Compound & Space group & Theory & ε$_{elec}$ from r2SCAN \\
\hline
Zn$_2$SrAs$_2$ & P$\bar{3}$m1 & r2SCAN & 10.77 \\